We ran r2SCAN meta-GGA on a defect pair of Al at the Hf position and Ti at the Hf position (Al_Hf–Ti_Hf) in monoclinic HfO2 (in the q = -1 charge state) and found that its average partial charge from Bader analysis of 2 oxygen atoms 1.2 Å away from the defect center is -1.31 e, its q_Bader(O) for one atom 2.3 Å from the defect center is -1.23 e, its q_Bader(O) for one atom 2.5 Å from the defect center is -1.41 e, its q_Bader(O) for one atom 2.6 Å from the defect center is -1.39 e, its q_Bader(O) for one atom 2.7 Å from the defect center is -1.33 e and its Bader charge of one O atom 3.0 Å from the defect center (lower value of the 2 types at that distance) is -1.44 e.